Simulation summary

According to r2SCAN+rVV10, RbAgSbCl6 in P312 has a Cl quadrupolar coupling constant CQ (absolute value) of 32.9 MHz and a highest-frequency Cl NQR line of 16.7 MHz.
According to r²SCAN, Sr₂CuAu₃Ga₄ in P4̄m2, #115 has a product of resistivity and electron mean free path along the least favourable axis of 27.5 ×10⁻¹⁶ Ω m².
According to r2SCAN+rVV10, SnMo₆Te₆ in C2/m, #12 has a Fermi-level density of states g(EF) in the presence of SOC of 0.13 per eV per atom.
According to r2SCAN+rVV10, KMnThSe₄ in P2₁/m, #11 has a net magnetization of 0.00 μB/atom.
According to r²SCAN, Re₅Co₂P₁₂ in Pnnm, #58 has a mean Bader effective charge QB of Re of 0.52 e, a mean Bader effective charge QB of Co of 0.21 e and a mean Bader effective charge QB of P of -0.25 e.
At the r²SCAN level, ScRuP in P6̄2m, #189 shows an Im ε_inter at ħω = 3 eV of 19 and an Im ε_inter at ħω = 5 eV of 9.3.
At the HSE level, Y₂OCl₃ in C2/m, #12 shows a calculated band-gap energy of 1.72 eV.
According to r2SCAN+rVV10 shifted to the HSE06 gap, C₁₂H₉ClN₄OS in P1̄, #2 has a refractive index at 589 nm at 57° to the c axis of 1.58, a n (λ = 589 nm, E at 39° to b) of 2.00 and a 589 nm refractive index along an indicatrix axis inclined at 29° to a of 2.22.
At the r2SCAN+U level, LaCoF₇ in P2₁/c, #14 shows a separation of the two highest valence bands in the VBM spin channel of 0.00 eV.
According to r²SCAN, Ni5Pt in Cmmm has a 3d-projected local density of states at the Fermi level per eV per nickel atom of 1.26 and a 5d-projected local density of states at the Fermi level per eV per platinum atom of 0.49.
At the r2SCAN+rVV10 level, Ba₄BiP₂ in I4̄2d, #122 shows a plasma energy ħω_p of 1.39 eV, an RMS Fermi velocity of 1.64 ×10⁵ m/s, an interconnect figure of merit ρλ of 50.5 ×10⁻¹⁶ Ω m², a minimum plasma frequency of 1.36 eV, a Drude plasma energy (maximum over directions) of 1.40 eV and a resistivity–mean free path product along the best axis of 49.8 ×10⁻¹⁶ Ω m².
According to r²SCAN, La2Ag2SnSi in P3m1 has a 5d-projected local density of states at the Fermi level per eV per lanthanum atom of 0.21, a 4f-projected local density of states at the Fermi level per eV per lanthanum atom of 0.016, a 4d-projected local density of states at the Fermi level per eV per silver atom of 0.020, a 5s-projected local density of states at the Fermi level per eV per tin atom of 0.002, a 5p-projected local density of states at the Fermi level per eV per tin atom of 0.062 and a 3p-projected local density of states at the Fermi level per eV per silicon atom of 0.056.
According to r2SCAN+rVV10, RbMg₂Cd₂Sb₃ in Pmmm, #47 has a CBM effective mass of 0.17 m_e.
At the HSE level, K6MnTe4 in P63mc shows a calculated band-gap energy of 2.55 eV.
At the r2SCAN+rVV10 level, CsPtUTe₃ in Cmcm, #63 shows a net magnetization of 0.00 μB/atom.
At the r²SCAN level, SrAl₂Te₂Se₂ in Cccm, #66 shows a r²SCAN energy gap without spin-orbit interaction of 2.54 eV.